Simulation summary

* GeSiO₄ (P2₁), (100) surface plane, 13.2 Å thick: HSE06@PBE ionization energy 8.23 eV
* α-quartz GeO₂, (0001) surface plane, 5.7 Å thick: HSE06@PBE ionization energy 9.49 eV